Computed values

- loss of one H atom from adsorbed CH3OH to the Ru(0001) surface, leaving CH3O* and H*, at a CO precoverage of 9.8 per nm², supercell area of 1.02 nm²: harmonic transition-state theory on optB88-vdW//rev-vdW-DF2 (remark: the same calculation in rev-vdW-DF2 missed its lab check on clean surfaces' barriers; the barrier may be too high, as the path starts above the reactants' lowest state; any barrier to entering the layer is left out) log10 γ (reaction probability per gas-phase collision with the surface, no blocking by the layer, 300 °C) -3.4
- the reaction chd* → cyclo[CH2CHCHCHCHCH]* + H* on Ir(111) precovered with 6.8 Cl per nm², 1.03 nm² cell, chd: 1,3-cyclohexadiene: harmonic transition-state theory on rev-vdW-DF2 (remark: this method missed its lab check on clean surfaces' barriers; the barrier may be too high, as the path starts above the reactants' lowest state; the layer rearranges into a higher form than its reference, and a lower one may exist; any barrier to entering the layer is left out; may be too fast, as any rise to the separated fragments isn't counted) log10 γ (reaction probability per gas-phase collision with the surface, no blocking by the layer, 300 °C) -0.2